First-principles data

Compound  System  Functional  Remark  Result
a-InGaZnO4 (cooling rate 270 K/ps)  In atom (bonded to 5 O; 3.97 Å from the defect) at an O vacancy (charge 0; the missing O was bonded to 1 In, 1 Ga and 2 Zn; nearest metals Ga at 1.7 Å, In at 1.8 Å, Zn at 2.5 Å, Zn at 2.6 Å and Ga at 3.4 Å)  LAK on r²SCAN geometries  such values missed their lab check, which had only other elements; a learned potential made the glass  quadrupole coupling C_Q of ¹¹⁵In 189 MHz
SiOCH, modeled as methylated amorphous SiO2 with 2.8 Si-CH3 and 1.4 OH per nm²  butanal adsorbed, 1.45 nm² cell  ωB97M-V//r²SCAN+rVV10  not checked against measurements; one patch of a glass that a learned potential made; the slab may have a lower form  molecular adsorption energy (negative if bound) -0.87 eV